When trigonal BiO6TaTi (P-31c, no. 163) is calculated with DFT (r2SCAN), the frequency of the strongest IR mode is 229 cm-1, the integrated intensity of the strongest infrared absorption band is 5376 km/mol, the total infrared intensity is 15632 km/mol and the highest polar LO phonon frequency is 709 cm-1.